{"formula": "single Cu atom on free-standing graphene with a divacancy, 4 rim atoms replaced by N and O in turn", "case": "at the saddle point for penetration through the sheet", "xc": "r2SCAN+rVV10", "structural deformation energy of the sheet [eV]": 0.47}
{"formula": "single Ir atom on freestanding monolayer 1H-MoS₂ with an O_S substitutional defect in the upper face", "case": "at the saddle point for penetration through the sheet", "xc": "r2SCAN+rVV10", "structural deformation energy of the sheet [eV]": 7.16}
{"formula": "one rhenium atom on an unsupported, defect-free hexagonal bilayer of SiO₂", "case": "at the saddle point for penetration through the sheet", "xc": "r2SCAN+rVV10", "structural deformation energy of the sheet [eV]": 0.27}
{"formula": "one Ti adatom on free-standing monolayer 1H-MoS₂ with three vacant S columns around one ring", "case": "at the saddle point for penetration through the sheet", "xc": "r2SCAN+rVV10", "structural deformation energy of the sheet [eV]": 1.44}
{"formula": "one Sr atom on free-standing monolayer h-BN with a single B vacancy", "case": "at the transition state for passing through", "xc": "r2SCAN+rVV10", "structural deformation energy of the sheet [eV]": 2.75}
{"formula": "Na adatom on a free-standing 1H-MoS₂ monolayer with a single top-side S vacancy, biaxially stretched by 4%", "case": "at the saddle point for penetration through the sheet", "xc": "r2SCAN+rVV10", "structural deformation energy of the sheet [eV]": 3.75}
{"formula": "Pd adatom on freestanding pristine 1H-MoS₂ monolayer, biaxially stretched by 2%", "case": "at the saddle point for penetration through the sheet", "xc": "r2SCAN+rVV10", "structural deformation energy of the sheet [eV]": 6.07}
{"formula": "Rh/h-BN free-standing monolayer with a pentagon-heptagon grain boundary, tilt angle 21.8°, homoelemental B-B bonds (one Rh atom)", "case": "at the saddle point for penetration through the sheet", "xc": "r2SCAN+rVV10", "structural deformation energy of the sheet [eV]": 6.85}
{"formula": "single Ag atom on freestanding pristine monolayer 1H-MoSe₂", "case": "at the saddle point for penetration through the sheet", "xc": "r2SCAN+rVV10", "structural deformation energy of the sheet [eV]": 5.69}
{"formula": "one K atom on a free-standing 1H-WSe₂ sheet with a WSe3 vacancy complex cut from the top side, three Se neighbours of the missing W being absent", "case": "at the saddle point for penetration through the sheet", "xc": "r2SCAN+rVV10", "structural deformation energy of the sheet [eV]": 1.84}
{"formula": "single Fe atom on free-standing ML 1H-WS₂ with an in-plane S divacancy, both vacancies in the top face at adjacent sites", "case": "at the saddle point for penetration through the sheet", "xc": "r2SCAN+rVV10", "structural deformation energy of the sheet [eV]": 5.06}
{"formula": "one Cu atom on free-standing pristine monolayer h-BN, at 6% biaxial tension", "case": "at the saddle point for penetration through the sheet", "xc": "r2SCAN+rVV10", "structural deformation energy of the sheet [eV]": 6.46}
{"formula": "one Co atom on free-standing graphene with a six-atom hole (one ring) whose 6 rim atoms each carry one F", "case": "at the transition state for passing through", "xc": "r2SCAN+rVV10", "structural deformation energy of the sheet [eV]": 1.80}